{"formula": "zinc-blende ZnSe", "sg": "F-43m, No. 216", "case": "V_Se center, net spin 0 μB at charge +2 and 1 μB at charge +1", "xc": "HSE06", "remark": "one charge is never the lowest (negative U); one vibration describes it poorly; from an extrapolated curve; such values missed their lab check", "Huang–Rhys factor on the q = +1 potential energy surface, starting from the q = +2 structure": 67}
{"formula": "alpha-quartz SiO2", "sg": "P3221", "case": "Ge on Si's site next to a vacancy of O, net spin 0 μB at charge +2 and 1 μB at charge +1", "xc": "DD-r²SCAN", "remark": "one charge is never the lowest (negative U); an unsure charge correction; one vibration describes it poorly; such values missed their lab check", "Huang–Rhys factor on the q = +2 potential energy surface, starting from the q = +1 structure": 100, "1D effective phonon energy ħΩ, charge +2, +2/+1 CCD [meV]": 20, "Huang–Rhys factor on the q = +1 potential energy surface, starting from the q = +2 structure": 100, "1D effective phonon energy ħΩ, charge +1, +2/+1 CCD [meV]": 31, "emission bandwidth at 0 K for hole capture by a center of charge +1 [eV]": 0.64}
{"formula": "MgO", "sg": "Fm-3m", "case": "interstitial H, net spin 0 μB at charge +1 and 1 μB at charge 0", "xc": "DD-r²SCAN", "remark": "one charge is never the lowest (negative U); one vibration describes it poorly; from an extrapolated curve; such values missed their lab check", "Huang–Rhys factor on the q = 0 potential energy surface, starting from the q = +1 structure": 47}
{"formula": "baddeleyite-type HfO2", "case": "Si_Hf-Si_Hf, net spin 0 μB at charge 0 and 1 μB at charge -1", "xc": "HSE06", "remark": "one charge is never the lowest (negative U); one vibration describes it poorly; from an extrapolated curve; such values missed their lab check", "Huang–Rhys factor on the q = -1 potential energy surface, starting from the q = 0 structure": 76}
{"formula": "4H-SiC", "sg": "P63mc, No. 186", "case": "Si_C-F_i, on the hexagonal site of C, net spin 0 μB at charge +1 and 1 μB at charge 0, in a metastable form at charge +1", "xc": "DD-r²SCAN", "remark": "one charge is never the lowest (negative U); one vibration describes it poorly; from an extrapolated curve; such values missed their lab check", "Huang–Rhys factor on the q = 0 potential energy surface, starting from the q = +1 structure": 53}
{"formula": "zinc-blende GaAs", "sg": "F-43m", "case": "Cl on As's site, net spin 1 μB at charge +1 and 0 μB at charge 0", "xc": "r2SCAN", "remark": "one charge is never the lowest (negative U); one vibration describes it poorly; from an extrapolated curve; such values missed their lab check", "Huang–Rhys factor on the q = +1 potential energy surface, starting from the q = 0 structure": 100, "Huang–Rhys factor on the q = 0 potential energy surface, starting from the q = +1 structure": 36}